stannite Cu2HgSnSe4 (space group I-42m) / HSE06 / calculated band gap: 0.34 eV [measured: band gap 0.17 eV (stannite, 300 K, direct)]